Computed values

[RPBE//r²SCAN+rVV10] (001) SnF4, reaction Sn(acnac)* + F* + Hacnac(g) → Sn(acnac)2* + HF(g) (acnac = 4-iminopent-2-en-2-olate) at a top Sn atom (originally bonded to 6 F), 1.65 nm² surface cell (remark: not checked against measurements): reaction energy of the ligand's uptake = -0.22 eV